Simulation summary

fragmentation of adsorbed CH2OH into CH2 and OH adspecies on Si-terminated t-MoSi2(112) by RPBE//rev-vdW-DF2 => activation energy from the adsorbed reactant 1.11 eV
the reaction Mo(PF)F* → Mo(PF)* + F* on Mo(110) by RPBE//rev-vdW-DF2 => activation energy from the adsorbed reactant 0.63 eV
isomerization of the cyclic adsorbate cyclo[C(O)CCHCHCH]* to ring-opened CHCHCHCCO* on Cu(111) by r2SCAN+rVV10//rev-vdW-DF2 (remark: the same calculation in rev-vdW-DF2 missed its lab check) => activation energy from the adsorbed reactant 1.46 eV
SiHN(C(CH3)(NCH3))(CH3)* → Me-amd* + SiH* on Si-terminated IrSi(011) (b < a < c), Me-amd: N,N'-dimethylacetamidinate by rev-vdW-DF2 (remark: this method missed its lab check; the saddle has no imaginary mode on a rigid slab) => activation energy from the adsorbed reactant 0.80 eV